Calculated properties

crystal	space group	system	theory	result
MgVPd14	P4/mmm	neutral Pd vacancy (site 2 of 5), 32-atom cell	GGA-PBEsol	DOS within ~0.4 eV of E$_F$ 1.169 states/eV per atom; total magnetic moment per cell 0.000 Bohr magnetons; largest atomic spin magnetic moment 0.000 Bohr magnetons
W3MoCrN5	P3m1	Ta substituting for W (site 2 of 3), 1 in 12	DFT-LDA	DOS within ~0.4 eV of E$_F$ 0.609 states/eV per atom